First-principles data

Q: What does HSE06 give for the (001) surface of BaCuBSe3 (space group C2/m) (film 21.2 angstroms in thickness)?
A: The electron affinity is 3.09 eV.

Task: estimate the rVV10 result for a sheet of Bi2Sb4Se4Te5 (space group Cm) (1 layer) (remark: doubtful).
Answer: electron affinity 4.79 eV

Task: estimate the r²SCAN+D3(BJ) result for the (100) surface of Mg2CdZn2Se5 (space group Imm2) (film 6.2 angstroms in thickness).
Answer: electron affinity 3.47 eV

Q: What does LDA give for the (110) surface of SnSiGe2 (space group Imm2) (11.8 Å film, hydrogen-capped)?
A: The electron affinity is 3.75 eV.

Task: estimate the HSE06 result for the (110) surface of HfSnS3Se (space group Imm2) (5.2 Å film).
Answer: electron affinity 4.47 eV

Task: estimate the HSE06 result for the (11-20) surface of K4NaAt5 (space group R-3m) (film 10.0 angstroms in thickness).
Answer: electron affinity 2.21 eV

Task: estimate the LDA result for the (010) surface of SrSn2Te3 (space group Immm) (film 9.6 angstroms in thickness).
Answer: electron affinity 3.64 eV

Task: estimate the HSE06 result for the (001) surface of LaAs2 (space group P21/c) (film 20.3 angstroms in thickness).
Answer: electron affinity 3.22 eV

Task: estimate the HSE06 result for the (001) surface of Cu2ZrSSeTe (space group C2/m) (film 21.1 angstroms in thickness).
Answer: electron affinity 3.68 eV

Task: estimate the MS1 result for the (100) surface of InGaTe3 (space group C2) (film 12.8 angstroms in thickness).
Answer: electron affinity 4.49 eV

Q: What does LDA give for the (100) surface of NaAlSe2 (space group I4/mcm) (15.1 Å film)?
A: The electron affinity is 4.13 eV.

Task: estimate the rVV10 result for a sheet of CrGe2F6 (space group P-1) (2 layers).
Answer: electron affinity 2.72 eV

Q: What does HSE06 give for the (11-20) surface of MgPbSnSe3 (space group P3m1) (film 4.1 angstroms in thickness)?
A: The electron affinity is 2.93 eV.

Q: What does HISS give for the (100) surface of Ba2PbF6 (space group Immm) (film 4.3 angstroms in thickness)?
A: The electron affinity is 0.66 eV.

Task: estimate the rSCAN result for the (11-20) surface of LaTlSeTe (space group R3m) (11.2 Å film).
Answer: electron affinity 3.00 eV

Q: What does r2SCAN give for the (100) surface of Hg2SeTe (space group P-4m2) (11.2 Å film)?
A: The electron affinity is 4.69 eV.